{"formula": "ZnO", "case": "S substituting for O (S_O), q = 0, C3v", "xc": "PBEsol at r²SCAN's lattice", "mean distance from S to 4 Zn neighbours (for the defect's S) [Å]": 2.237}